Computed values

At the PBEsol ΔSCF on r2SCAN+rVV10 geometries level, a surface Si atom (bonded to 3 Si, and to In of the adsorbate; 1.1 Å below the adsorbate-free surface's top heavy atom) beside reacted InMe3 (split into CH3In (on Si) and 2 × CH3 (on Si)) on Si(111)-2×2 with adatoms plus rest atoms, clean (coverage = 0.65/nm2) (remark: its lab check passed, but had no case like this; the real surface's full reconstruction is left out; other products may be lower) shows an E<sub>B</sub>(Si 2p3/2) (adsorbate-free surface E<sub>vac</sub> = 0, calibrated to one experimental line) of 103.78 eV and a Si 2p3/2 chemical shift referenced to the substrate's own Si 2p3/2 line of -0.45 eV.

At the r2SCAN ΔSCF on r2SCAN+rVV10 geometries level, a surface Si atom (bonded to 2 Si and Ge, and to F of the adsorbate; 2.9 Å below the adsorbate-free surface's top heavy atom) beside reacted ClF3 (split into Cl (on Si) and 3 × F (on Si)) on Si<sub>0.5</sub>Ge<sub>0.5</sub>(100) passivated with OH on the Si end and H on the Ge end of every dimer, switching sides from one dimer to the next in the row (coverage = 0.82/nm2) (remark: one random arrangement of the alloy; other products may be lower) shows an E<sub>B</sub>(Si 2p3/2) (adsorbate-free surface E<sub>vac</sub> = 0, calibrated to one experimental line) of 104.68 eV, a Si 2p3/2 chemical shift referenced to the substrate's own Si 2p3/2 line of 1.05 eV, a Si 2p3/2 initial-state shift vs. the substrate line of 0.63 eV and a Si 2p3/2 core-level shift from the substrate line (final-state part only) of 0.42 eV.

At the HSE06 ΔSCF on r2SCAN+rVV10 geometries level, a Si atom (bonded to 4 O, and to O of the surface) of intact adsorbed Si(OEt)4 on clean MgO(100) (coverage = 0.71/nm2) (remark: its lab check passed, but had no case like this) shows an E<sub>B</sub>(Si 2p3/2) (adsorbate-free surface E<sub>vac</sub> = 0, calibrated to one experimental line) of 107.12 eV.

According to r2SCAN ΔSCF on r2SCAN+rVV10 geometries, a Si atom (in C2H6Si; bonded to 2 C, and to 3 Ta of the surface) of reacted SiMe3Cl (split into C2H6Si (on Ta), CH3 (on Ta) and Cl (on Ta)) on bare θ-TaN(0001), ending in Ta (coverage 1.12 per nm²) (remark: its lab check passed, but had no case like this; the surface is metastable, as it has a lower form; other products may be lower) has a Si 2p3/2 core-level binding energy (CLBE, Fermi-level reference, aligned to one measured peak) of 99.35 eV.

According to r2SCAN ΔSCF on r2SCAN+rVV10 geometries, a surface Si atom (bonded to 4 Ni and Si, and to N of the adsorbate; level with the adsorbate-free surface's top heavy atom) beside intact adsorbed SiH3(NMe2) on clean NiSi(010) (Pnma setting, b the shortest axis) (coverage = 0.89/nm2) (remark: its lab check passed, but had no case like this; the thin slab distorts; the surface is metastable, as it has a lower form) has a Si 2p3/2 core-level binding energy (CLBE, Fermi-level reference, aligned to one measured peak) of 100.20 eV, a Si 2p3/2 chemical shift referenced to the substrate's own Si 2p3/2 line of 0.63 eV, a Si 2p3/2 initial-state shift vs. the substrate line of 0.58 eV and a Si 2p3/2 core-level shift from the substrate line (final-state part only) of 0.05 eV.

According to PBEsol ΔSCF on r2SCAN+rVV10 geometries, a Si atom (in Cl2Si; bonded to 2 Cl, and to 2 Pt of the surface) of reacted SiH2Cl2 (split into Cl2Si (on Pt) and 2 × H (on Pt)) on bare (111)-oriented platinum surface (coverage = 0.94/nm2) (remark: its lab check passed, but had no case like this; other products may be lower) has a Si 2p3/2 core-level binding energy (CLBE, Fermi-level reference, aligned to one measured peak) of 100.80 eV.

At the HSE06 ΔSCF on r2SCAN+rVV10 geometries level, a Si atom (in C6H18N3Si; bonded to 3 N, and to N of the surface) of the adsorbed product of the step N-H* + SiH(NMe2)3 → N-Si(NMe2)3* + H2 on β-Si<sub>3</sub>N<sub>4</sub> (0001) facet functionalized with NH<sub>2</sub> at 6.0/nm² and NH at 6.0/nm² (coverage = 0.67/nm2) (remark: its lab check passed, but had no case like this; the product may have lower forms) shows an E<sub>B</sub>(Si 2p3/2) (adsorbate-free surface E<sub>vac</sub> = 0, calibrated to one experimental line) of 105.27 eV and a Si 2p3/2 chemical shift referenced to the substrate's own Si 2p3/2 line of 0.59 eV.

According to r2SCAN ΔSCF on r2SCAN+rVV10 geometries, a Si atom (bonded to H and 3 N) of intact adsorbed SiH(NMe2)3 on bare (0001)-oriented cobalt surface (coverage = 1.19/nm2) (remark: its lab check passed, but had no case like this; at best metastable, as a reacted form is lower) has a Si 2p3/2 core-level binding energy (CLBE, Fermi-level reference, aligned to one measured peak) of 101.22 eV.

According to r2SCAN ΔSCF on r2SCAN+rVV10 geometries, a Si atom (bonded to 3 H and Cl, and to Ti of the surface) of intact adsorbed SiH3Cl on bare C54-phase TiSi<sub>2</sub>(001) (coverage = 0.64/nm2) (remark: its lab check passed, but had no case like this; the thin slab distorts; the surface is metastable, as it has a lower form; at best metastable, as a reacted form is lower) has a Si 2p3/2 core-level binding energy (CLBE, Fermi-level reference, aligned to one measured peak) of 100.45 eV, a Si 2p3/2 chemical shift referenced to the substrate's own Si 2p3/2 line of 1.47 eV, a Si 2p3/2 initial-state shift vs. the substrate line of 0.91 eV and a Si 2p3/2 core-level shift from the substrate line (final-state part only) of 0.56 eV.

According to PBEsol ΔSCF on r2SCAN+rVV10 geometries, a Si atom (bonded to H and 3 N, and to O of the surface) of intact adsorbed SiH(NMe2)3 on clean m-HfO<sub>2</sub>(-111) (coverage = 0.76/nm2) (remark: its lab check passed, but had no case like this) has an E<sub>B</sub>(Si 2p3/2) (adsorbate-free surface E<sub>vac</sub> = 0, calibrated to one experimental line) of 106.78 eV.

At the PBEsol ΔSCF on r2SCAN+rVV10 geometries level, a surface Si atom (bonded to 3 Co and 2 Si, and to F of the adsorbate; 0.3 Å below the adsorbate-free surface's top heavy atom; one of 2 alike) beside intact adsorbed MoF6 on pristine CoSi<sub>2</sub>(111) terminated by a complete Si–Co–Si triple layer (coverage = 0.91/nm2) (remark: its lab check passed, but had no case like this; partly dissociated, with a bond stretched by over 18%; at best metastable, as a reacted form is lower) shows a Si 2p3/2 core-level binding energy (CLBE, Fermi-level reference, aligned to one measured peak) of 100.27 eV and a Si 2p3/2 chemical shift referenced to the substrate's own Si 2p3/2 line of 0.69 eV.

At the HSE06 ΔSCF on r2SCAN+rVV10 geometries level, a Si atom (in ClH2Si; bonded to 2 H and Cl, and to O of the surface) of the adsorbed product of the step O-H* + SiH2Cl2 → O-SiH2Cl* + HCl on surface-hydroxylated anatase TiO<sub>2</sub>(001) (4.7 OH_t/nm²) (coverage = 0.78/nm2) (remark: its lab check passed, but had no case like this; the real surface's full reconstruction is left out; the product may have lower forms) shows an E<sub>B</sub>(Si 2p3/2) (adsorbate-free surface E<sub>vac</sub> = 0, calibrated to one experimental line) of 107.40 eV.

At the RPBE ΔSCF on r2SCAN+rVV10 geometries level, a Si atom (in Cl5Si2; bonded to 3 Cl and Si) of reacted Si2Cl6 (split into Cl5Si2 (on Al) and Cl (on Al)) on bare (111)-oriented aluminum surface (coverage = 0.91/nm2) (remark: its lab check passed, but had no case like this; other products may be lower; a charge-transfer final state, so the main line may lie higher) shows a Si 2p3/2 core-level binding energy (CLBE, Fermi-level reference, aligned to one measured peak) of 102.22 eV.

According to RPBE ΔSCF on r2SCAN+rVV10 geometries, a Si atom (in C8H21N2Si; bonded to 2 H and 2 N, and to 2 W of the surface) of reacted SiH2(NEt2)2 (split into C8H21N2Si (on W) and H (on W)) on bare (110)-oriented tungsten surface (coverage = 0.67/nm2) (remark: its lab check passed, but had no case like this; other products may be lower) has a Si 2p3/2 core-level binding energy (CLBE, Fermi-level reference, aligned to one measured peak) of 100.68 eV.

According to RPBE ΔSCF on r2SCAN+rVV10 geometries, a Si atom (bonded to H and 2 N, and to O and Ru of the surface) of intact adsorbed SiH2(NMe2)2 on Ru(0001)-(2×2) with 0.25 ML of O in hcp sites (coverage = 0.99/nm2) (remark: its lab check passed, but had no case like this; at best metastable, as a reacted form is lower; a bond of the surface opens) has a Si 2p3/2 core-level binding energy (CLBE, Fermi-level reference, aligned to one measured peak) of 100.44 eV.

At the r2SCAN ΔSCF on r2SCAN+rVV10 geometries level, a Si atom (in C4H12NSi; bonded to N and 2 C, and to O of the surface) of reacted SiMe3(NMe2) (split into C4H12NSi (on Al and O) and CH3 (on Al)) on bare amorphous Al2O3 (coverage 0.90 per nm²) (remark: its lab check passed, but had no case like this; one small patch, and a learned potential made the glass; other products may be lower) shows an E<sub>B</sub>(Si 2p3/2) (adsorbate-free surface E<sub>vac</sub> = 0, calibrated to one experimental line) of 107.38 eV.